Task: estimate the HSE06 hybrid DFT result for a Si vacancy near the interface of nitrided SiO2 on the polar faces of 4H-SiC (1.3 Å into the 4H-SiC from interface 2, the C face, (000-1), of 4H-SiC against nitrided SiO2, at a site bonded to 2 C + 2 N) (remark: one site in one model).
Answer: total spin magnetic moment (q = 0) 0.00 Bohr magnetons and shortest N-C distance across the vacancy in charge state 0 1.34 Å